{"formula": "WGe2 (tungsten digermanide)", "sg": "I4/mmm, No. 139", "case": "uniaxial strain ∥ [100]: -0.75%", "xc": "PET-OMAD-S (machine-learned potential)", "remark": "without LO-TO splitting", "highest-frequency Γ mode without LO–TO splitting [cm^-1]": 259}
{"formula": "HfCu4Zn intermetallic", "sg": "F-43m, No. 216", "xc": "GGA-PBEsol", "D(E) averaged from about 0.2 eV below to about 0.2 eV above EF [states/eV per atom]": 0.195, "G_Hill [GPa]": 72.13, "polycrystalline Young's modulus (Hill) [GPa]": 187.6, "elastic stiffness constant C11 [GPa]": 229.3, "elastic stiffness constant C12 [GPa]": 120.7, "elastic stiffness constant C44 [GPa]": 87.19}
{"formula": "Mg2Hg3Se3Te2", "sg": "R3m", "xc": "PET-OMAD-S+D3(BJ) (machine-learned potential)", "softest optical mode frequency at q = 0 (negative if unstable) [cm^-1]": 13.19}
{"formula": "NaN3 (sodium azide)", "sg": "P4/mmm, No. 123", "xc": "GGA-PBEsol", "mean atomic volume [Å³ per atom]": 13}